Computed values

When copper(II) molybdate (#2) is calculated with r2SCAN+U, the Bader partial charge averaged over Cu sites is 1.32 e, the Bader partial charge averaged over Mo sites is 2.83 e and the Bader partial charge averaged over O sites is -1.04 e. We ran DFT (r2SCAN) on FrPbF3 (R3c) and found that its Bader partial charge averaged over Fr sites is 0.93 e, its Bader partial charge averaged over Pb sites is 1.56 e and its Bader partial charge averaged over F sites is -0.83 e. We ran DFT (r2SCAN) on LaMg3Al8 (#156) and found that its Bader partial charge averaged over La sites is 0.99 e, its Bader partial charge averaged over Mg sites is 1.50 e and its Bader partial charge averaged over Al sites is -0.69 e. When PrEr3S6 (#11) is calculated with DFT (r2SCAN), the Bader partial charge averaged over Pr sites is 1.97 e, the Bader partial charge averaged over Er sites is 1.98 e and the Bader partial charge averaged over S sites is -1.32 e. We ran DFT (r2SCAN) on ZrZn3 (#194) and found that its Bader partial charge averaged over Zr sites is 1.39 e and its Bader partial charge averaged over Zn sites is -0.46 e. When Ga2GeBr8 (C2/m) is calculated with r2SCAN+rVV10, the Bader partial charge averaged over Ga sites is 1.40 e, the Bader partial charge averaged over Ge sites is 1.02 e and the Bader partial charge averaged over Br sites is -0.48 e. When KAs4O6I (#191) is calculated with r2SCAN+rVV10, the Bader partial charge averaged over K sites is 0.91 e, the Bader partial charge averaged over As sites is 1.73 e, the Bader partial charge averaged over O sites is -1.20 e and the Bader partial charge averaged over I sites is -0.60 e. We ran r2SCAN+rVV10 on AgAuTe2 (#12) and found that its Bader partial charge averaged over Ag sites is 0.12 e, its Bader partial charge averaged over Au sites is -0.19 e and its Bader partial charge averaged over Te sites is 0.04 e. We ran DFT (r2SCAN) on Ba2GeSi3O10 (#4) and found that its Bader partial charge averaged over Ba sites is 1.69 e, its Bader partial charge averaged over Ge sites is 2.49 e, its Bader partial charge averaged over Si sites is 3.32 e and its Bader partial charge averaged over O sites is -1.58 e. We ran r2SCAN+rVV10 on C12H12Br2CdN2 (C2/c) and found that its Bader partial charge averaged over N sites is -1.33 e, its Bader partial charge averaged over H sites is 0.07 e, its Bader partial charge averaged over Cd sites is 1.15 e, its Bader partial charge averaged over C sites is 0.16 e and its Bader partial charge averaged over Br sites is -0.63 e. When NdZn5 (P6/mmm) is calculated with DFT (r2SCAN), the Bader partial charge averaged over Nd sites is 1.43 e and the Bader partial charge averaged over Zn sites is -0.29 e. We ran DFT (r2SCAN) on La5Ru2Ge (#140) and found that its Bader partial charge averaged over La sites is 1.04 e, its Bader partial charge averaged over Ru sites is -1.67 e and its Bader partial charge averaged over Ge sites is -1.88 e. We ran r2SCAN+rVV10 on Bi2S2BrCl (#25) and found that its Bader partial charge averaged over Bi sites is 1.50 e, its Bader partial charge averaged over S sites is -0.93 e, its Bader partial charge averaged over Br sites is -0.52 e and its Bader partial charge averaged over Cl sites is -0.62 e. When Ba3Ta2S7 (#139) is calculated with r2SCAN+rVV10, the Bader partial charge averaged over Ba sites is 1.51 e, the Bader partial charge averaged over Ta sites is 2.04 e and the Bader partial charge averaged over S sites is -1.23 e. When W2Mo5 (#12) is calculated with DFT (r2SCAN), the Bader partial charge averaged over W sites is -0.12 e and the Bader partial charge averaged over Mo sites is 0.05 e. When BaSrMgAsP (#36) is calculated with r2SCAN+rVV10, the Bader partial charge averaged over Ba sites is 1.33 e, the Bader partial charge averaged over Sr sites is 1.38 e, the Bader partial charge averaged over Mg sites is 1.55 e, the Bader partial charge averaged over As sites is -2.11 e and the Bader partial charge averaged over P sites is -2.15 e. When SrFe4P12 (#204) is calculated with DFT (r2SCAN), the Bader partial charge averaged over Sr sites is 1.37 e, the Bader partial charge averaged over Fe sites is 0.34 e and the Bader partial charge averaged over P sites is -0.23 e. We ran r2SCAN+rVV10 on HgN2I2 (#12) and found that its Bader partial charge averaged over Hg sites is 0.54 e, its Bader partial charge averaged over N sites is -0.01 e and its Bader partial charge averaged over I sites is -0.25 e. We ran DFT (r2SCAN) on LaGa2Al2 (I4/mmm) and found that its Bader partial charge averaged over La sites is 1.37 e, its Bader partial charge averaged over Ga sites is -1.71 e and its Bader partial charge averaged over Al sites is 1.03 e. We ran r2SCAN+rVV10 on C12H12CdO6 (#20) and found that its Bader partial charge averaged over Cd sites is 1.39 e, its Bader partial charge averaged over H sites is 0.26 e, its Bader partial charge averaged over C sites is 0.25 e and its Bader partial charge averaged over O sites is -1.26 e. We ran DFT (r2SCAN) on CaY2Mg2 (#63) and found that its Bader partial charge averaged over Ca sites is 1.20 e, its Bader partial charge averaged over Y sites is 0.43 e and its Bader partial charge averaged over Mg sites is -1.03 e. We ran r2SCAN+rVV10 on Na2Sr3CeS6 (C2/m) and found that its Bader partial charge averaged over Na sites is 0.86 e, its Bader partial charge averaged over Sr sites is 1.51 e, its Bader partial charge averaged over Ce sites is 1.99 e and its Bader partial charge averaged over S sites is -1.37 e. We ran DFT (r2SCAN) on Sr2RuSbO6 (#14) and found that its Bader partial charge averaged over Sr sites is 1.63 e, its Bader partial charge averaged over Ru sites is 1.57 e, its Bader partial charge averaged over Sb sites is 3.00 e and its Bader partial charge averaged over O sites is -1.30 e. We ran DFT (r2SCAN) on MoFe2B4 (#71) and found that its Bader partial charge averaged over Mo sites is 1.06 e, its Bader partial charge averaged over Fe sites is 0.53 e and its Bader partial charge averaged over B sites is -0.53 e.